DFT results

According to DFT (r2SCAN), orthorhombic CdGe$_2$Li$_4$S$_8$Zn (Amm2) has a formation energy referenced to the I-42m phases of Li$_2$CdGeS$_4$ and Li$_2$ZnGeS$_4$ of 5.821 meV atom⁻¹.